At the r2SCAN shifted to the HSE06 gap with spin–orbit coupling level, Zn2PbF6 [P-31m] shows a long-wavelength limit of the optical refractive index n_∞ of 1.63, a high-frequency dielectric constant of 2.65, a refractive index n (λ = 589 nm) of 1.65, a long-wavelength birefringence of 0.007, an optical birefringence at 589 nm of 0.008 and an Abbe number (ν_d) of 39. At the r²SCAN level, GaIrMg2 [P6_3/mmc] shows an unscreened Drude plasma energy of 5.29 eV, a minimum unscreened plasma energy over polarizations of 4.14 eV, a lowest plasmon energy of 3.91 eV, a transparency window width above the plasmon energy of 0.00 eV, a solar absorptance α_s (opaque) of 40 % and a visible light transmission (VLT) through a 10 nm film of 30 %. At the r²SCAN level, Ti2NbGe [P4/mmm] shows a real dielectric function ε_1(633 nm) of -0.46 and an imaginary part of the dielectric constant at a wavelength of 633 nm of 26. According to r2SCAN+U+rVV10, MoAg2Cl6 [P-1] has a shortest Mo–Cl distance of 2.38 angstrom and a shortest Ag–Cl distance of 2.54 angstrom. According to r2SCAN+rVV10 shifted to the HSE06 gap, SnCu2Cl6 [R3] has a long-wavelength limit of the optical refractive index n_∞ of 2.08, a high-frequency dielectric constant of 4.33, a refractive index n (λ = 589 nm) of 2.32, a long-wavelength birefringence of 0.185, an optical birefringence at 589 nm of 0.380 and an absorption threshold for vertical transitions at α = 1 μm⁻¹ of 2.28 eV. According to r²SCAN, SnSc4C2S [P-6m2] has a 2p-projected electron count per C site in the occupied bands of 3.5, a C 2p-band center vs. E_F (occupied states) of -2.05 eV, a 3p-projected electron count per S site in the occupied bands of 4.8 and a S 3p-band center vs. E_F (occupied states) of -4.16 eV. At the HSE06 level, Hf2SeS2 [Immm] shows a calculated E_g of 0.00 eV. At the r2SCAN+rVV10 level, MgSrK2Br6 [P2_1/c] shows a valence-band hole effective mass at an angle of 2° to the reciprocal axis c* of 4.0 m0, a valence-band hole effective mass at an angle of 2° to a of 11 m0 and an effective mass of holes in the b direction of 14 m0. At the r2SCAN+U shifted to the HSE06 gap level, K2Fe(CO3)(PO4) [P21/m] shows an absorption threshold for vertical transitions at α = 1 μm⁻¹ of 3.96 eV, a calculated absorption onset energy minus bandgap of 0.45 eV, an absorption threshold for vertical transitions at α = 10 μm⁻¹ of 4.22 eV, a direct absorption coefficient at 589 nm of 0.00 per μm and a theoretical maximum power conversion efficiency of a 0.5 μm thick solar cell from direct absorption of 0.3 %. At the r2SCAN+rVV10 level, AlZn2Te4 [P-42m] shows a wavelength of the reflectance dip of 750 nm and a reflectance at the dip minimum of 8 %. At the r²SCAN level, Zn9Ir4Zr11 [Cmmm] shows an average volume per atom of 18.5 Å³/atom. According to r2SCAN+U, Sr2NiSe3O9 [P-1] has an energy separation to the next valence band of the same spin of 0.11 eV. At the r²SCAN level, WPdSrO6 [P312] shows a ratio of bulk modulus to shear modulus of 2.39, a speed of longitudinal sound waves of 5.05 km s⁻¹, a v_t of 2.62 km s⁻¹, a mean sound velocity v_m of 2.93 km s⁻¹, a Debye temperature (Θ_D) of 362 K and a lower limit of lattice thermal conductivity of 0.99 W m-1 K-1. At the r²SCAN level, SnPt4Pd4 [I4/mmm] shows a heat of formation of -0.24 eV per atom. According to r2SCAN+rVV10, Cs2H2F [C2/m] has a valence-band hole effective mass at an angle of 12° to the reciprocal axis c* of 1.6 m0, an effective mass of holes in the b direction of 5.4 m0 and a valence-band hole effective mass at an angle of 12° to a of 15 m0. According to r²SCAN, BaO2 (barium peroxide) [Pnma] has a ratio of bulk modulus to shear modulus of 1.81, a speed of longitudinal sound waves of 4.53 km s⁻¹, a v_t of 2.55 km s⁻¹, a mean sound velocity v_m of 2.84 km s⁻¹, a Debye temperature (Θ_D) of 331 K and a lower limit of lattice thermal conductivity of 0.82 W m-1 K-1. At the r²SCAN level, HfTh8S17 [C2/m] shows a heat of formation of -2.24 eV per atom. At the r²SCAN level, AlCu3 [P4/mmm] shows a heat of formation of -0.15 eV per atom. When AlCu3 (phase not stated) is measured, the formation enthalpy is -16.8 kcal/mol (298 K). According to r²SCAN, Cu5Pt6Si [Cmmm] has a σ_abs/V for a small spherical nanoparticle in water at λ = 400–700 nm of 16 μm²/μm³ and a σ_abs/V for a small spherical nanoparticle in water at λ = 700–1350 nm of 5.1 μm²/μm³. According to r²SCAN, Ba2AuGa5 [Cmcm] has a heat of formation of -0.55 eV per atom. At the r²SCAN level, Al7Ni2Sr3 [R-3m] shows a real dielectric function ε_1(633 nm) of -3.0 and an imaginary part of the dielectric constant at a wavelength of 633 nm of 14. At the r²SCAN level, Hf3ScC2S2 [P3m1] (remark: metallic, and in good metals electrons carry most of the heat) shows a κ_el at 300 K from the Wiedemann–Franz relation of 21 W m-1 K-1, a ratio of bulk modulus to shear modulus of 1.33, a speed of longitudinal sound waves of 6.03 km s⁻¹, a v_t of 3.69 km s⁻¹, a mean sound velocity v_m of 4.08 km s⁻¹, a Debye temperature (Θ_D) of 493 K and a lower limit of lattice thermal conductivity of 1.2 W m-1 K-1. At the r2SCAN+rVV10 level, Na2Pt(OH)6 (sodium hexahydroxyplatinate(IV)) [P-3] shows a B_0 of 39 GPa. At the r²SCAN level, Ni14NbHf [P4/mmm] shows a m(Hf) of -0.06 μB and a m(Nb) of -0.10 μB. According to r²SCAN, Ag12GaAl6 [R-3] has an average atomic basin volume of silver from Bader analysis of 18.6 Å^3, an average atomic basin volume of gallium from Bader analysis of 15.6 Å^3 and an average atomic basin volume of aluminum from Bader analysis of 12.4 Å^3. At the r²SCAN level, Zn9Cu4Y11 [Cmmm] shows a shortest Y–Cu distance of 2.78 angstrom, a Zn–Zn nearest-neighbor distance of 2.83 angstrom, a shortest Cu–Zn distance of 2.88 angstrom and a shortest Y–Zn distance of 3.05 angstrom. According to r2SCAN+rVV10, La4AsPTe2 [P2/m] has an unscreened Drude plasma energy of 3.44 eV, a minimum unscreened plasma energy over polarizations of 2.90 eV, a lowest plasmon energy of 1.41 eV, a transparency window width above the plasmon energy of 0.43 eV, a solar absorptance α_s (opaque) of 64 % and a visible light transmission (VLT) through a 10 nm film of 62 %. According to r²SCAN, AcAlF6 [R-3m] has an energy separation between the two highest valence bands of 0.49 eV. According to HSE06, PuLa2Rb3Te6 [C2/m] has a calculated E_g of 1.95 eV. At the r2SCAN+rVV10 level, C6H8N2O4 [P21/c] shows an energy above hull (E_hull) of 242 meV per atom, an E_coh per atom of 4.74 eV per atom and a volumetric mass density of 1.54 g/cm3. According to r2SCAN+U, CoNa3F7 [Cm] has a θ_CW of 0.64 K. According to r2SCAN+rVV10, NpSc2K2Se6 [C2/m] has an average volume per atom of 28.8 Å³/atom.